DFT results

With harmonic transition-state theory on optB88-vdW//rev-vdW-DF2, we obtain for the reaction Ru(CH3NC(CH3)NCH2)(Me-amd)(CO)2* → Ru(Me-amd)(CO)2* + CH3NC(CH3)NCH2* on Al-terminated RuAl(100) (Me-amd: N,N'-dimethylacetamidinate) (remark: the same calculation in rev-vdW-DF2 missed its lab check on barriers) a log10 of the rate constant of the forward reaction in s⁻¹ at 200 °C of 12.0, a log10 of the rate constant of the forward reaction in s⁻¹ at 300 °C of 12.2, a log10 of the rate constant of the forward reaction in s⁻¹ at 400 °C of 12.3 and a log10 of the backward rate constant in site⁻¹ s⁻¹ at 300 °C and unit coverages of 1.7. Calculations on the bond-breaking step CH3OH* → CH2OH* + hydrogen adatom on rhodium (111) with a preadsorbed CO density of 6.0 nm⁻² (periodic surface cell of 1.01 square nanometres) with harmonic transition-state theory on RPBE//rev-vdW-DF2 yield a log10 of the rate constant of the forward reaction in s⁻¹ at 200 °C of 4.7, a log10 of the rate constant of the forward reaction in s⁻¹ at 300 °C of 6.1, a log10 of the rate constant of the forward reaction in s⁻¹ at 400 °C of 7.0 and a log10 of the backward rate constant in site⁻¹ s⁻¹ at 300 °C and unit coverages of 7.7.